CrCo5As (space group P4/mmm) / DFT-PBEsol / density of states within about 0.4 eV of the Fermi level 1.040 states/eV per atom / spin polarisation near the Fermi level -18.62 % / largest spin moment on one atom 0.697 μB
CaIn<sub>3</sub>Sc<sub>2</sub> (space group P4/mmm) / HSE12s / density of states within about 0.2 eV of the Fermi level 0.545 states/eV per atom
Sr2NiGe (space group R3m), (11-20) surface, 8.4 Å film / DFT-PBEsol / work function 2.8 eV
BaZnGe3 (space group I4mm) / DFT-r2SCAN / lattice constant a 4.740 Å / lattice constant c 10.04 Å
NaZn2AlSeS3 (space group Cm) / DFT-PBEsol / elastic Debye temperature 286.8 K
molybdenum mononitride (space group P6<sub>3</sub>/mmc), Gd on the Mo site (site 1 of 2), 1 in every 16 substituted / DFT-r2SCAN (remark: doubtful: it includes the strain energy of another functional's geometry) / substitution energy -1.1 eV
CaNi3Si2 (space group P6/mmm), neutral N interstitial, 36-atom cell / AM05 / density of states within about 0.4 eV of the Fermi level 0.517 states/eV per atom
Cu<sub>3</sub>PtZn (space group C2/m) / DFT-r2SCAN / shortest distance between two atoms 2.514 Å
AsNiSc<sub>2</sub> (010) surface (space group Amm2), film thickness 7.3 Å / MACE-MPA-0 (machine-learned potential) / surface energy 1.4 J/m2
Br<sub>4</sub>CsSTa (100) surface (space group C2), film thickness 16.9 Å / DFT-PBEsol / surface energy 0.0 J/m2
monoclinic zinc tungsten oxide, Sc on the Zn site, 1 in every 4 substituted / optB88-vdW (remark: doubtful: it includes the strain energy of another functional's geometry) / substitution energy -4.3 eV
Au<sub>5</sub>MgSr (100) surface (space group I-4m2), film thickness 7.1 Å / mBEEF / density of states within about 0.2 eV of the Fermi level 0.327 states/eV per atom
Pd3CuIn2 (space group P4/mmm), (101) surface, 9.2 Å film / rev-vdW-DF2 / theoretical band gap 0.0 eV
Sc2Zr2BiAs (space group I4mm), neutral Zr-on-Bi antisite, 30-atom cell, from the pure elements / DFT-HSE06 (remark: doubtful: it includes the strain energy of another functional's geometry) / formation energy 3.6 eV
ordered PbS<sub>0.2</sub>Se<sub>0.4</sub>Te<sub>0.4</sub> (010) surface (space group C2/m), film thickness 8.8 Å / revTPSS (remark: doubtful: it includes the strain energy of another functional's geometry) / surface energy 0.3 J/m2
CrS<sub>6</sub>Sc<sub>3</sub> (space group R-3), Br on the S site, 16.7% Br substitution / PBEsol+U / net spin moment of the cell 4 μB / largest spin moment on one atom 3.807 μB
L12 Cu<sub>3</sub>Zn (111) surface, film thickness 8.4 Å / AM05 (remark: doubtful: it includes the strain energy of another functional's geometry) / surface energy 1.8 J/m2
Ag<sub>2</sub>Ga<sub>4</sub>VZr (space group P4mm) / r2SCAN+D3(BJ)-ATM / spin polarisation near the Fermi level 9.99 % / largest spin moment on one atom 2.009 μB
Al<sub>3</sub>MnRh<sub>2</sub> (101) surface (space group P4/mmm), film thickness 11.2 Å / HSEsol / magnetic moment 0.5 μB/atom
As<sub>2</sub>Hf<sub>6</sub>N<sub>10</sub>Sc<sub>9</sub> (space group Cm), two dopants in close proximity / DFT-r2SCAN / density of states within about 0.4 eV of the Fermi level 0.323 states/eV per atom
BiCuSr (space group P-6m2), Sb on the Bi site, 1 in every 8 substituted / optB88-vdW (remark: doubtful: it includes the strain energy of another functional's geometry) / substitution energy -0.5 eV
Mg3Ir2RhSn3 (space group P-62m), neutral Mg-on-Sn antisite, 27-atom cell / DFT-r2SCAN / density of states within about 0.4 eV of the Fermi level 0.416 states/eV per atom
GaPd<sub>8</sub>Te<sub>2</sub> (001) surface (space group P-1), film thickness 12.7 Å / DFT-r2SCAN / mean distance to the nearest neighbour 2.604 Å / distance between the film's outermost nuclei 11.72 Å / shortest distance between two atoms 2.546 Å
Sr2CaWN4 (space group Pmn21), neutral Sr-on-Ca antisite, 32-atom cell / DFT-HSE06 / theoretical widest gap near the Fermi level 3.162 eV / theoretical gap between filled and empty levels 3.162 eV
MgTiO3 (space group P-1), (100) surface, 5.0 Å film / r2SCAN+rVV10 / surface energy 0.9 J/m2
AgSr<sub>2</sub> (001) surface (space group Pnma), film thickness 11.1 Å / DFT-r2SCAN / mean distance to the nearest neighbour 3.312 Å / distance between the film's outermost nuclei 10.31 Å / shortest distance between two atoms 3.246 Å
ordered Sr<sub>0.5</sub>Ca<sub>0.5</sub>Mg<sub>3</sub> (space group P4/mmm) / DFT-r2SCAN / density of states within about 0.4 eV of the Fermi level 0.528 states/eV per atom
AgAlNiTa (space group F-43m), Co on the Ni site, 1 in every 8 substituted / MACE-MPA-0 (machine-learned potential) / substitution energy 0.1 eV
In<sub>5</sub>N<sub>2</sub>P<sub>3</sub> (space group Cm) / r2SCAN+D4 (remark: doubtful: it includes the strain energy of another functional's geometry) / formation energy -0.2 eV/atom
ordered In<sub>0.5</sub>Al<sub>0.5</sub>As<sub>0.5</sub>Sb<sub>0.5</sub> (space group P3m1), neutral Al on the As site, simulation box of 36 atoms / CAM-B3LYP (remark: doubtful) / theoretical widest gap near the Fermi level 2.488 eV / theoretical gap between filled and empty levels 2.488 eV / net spin moment of the cell 2 μB
InNbTa (100) surface (space group I4mm), film thickness 6.9 Å / N12 / work function 3.3 eV
Au<sub>2</sub>PdZn<sub>6</sub> (100) surface (space group C2/m), film thickness 8.3 Å / DFT-HSE06 (remark: doubtful) / work function 4.1 eV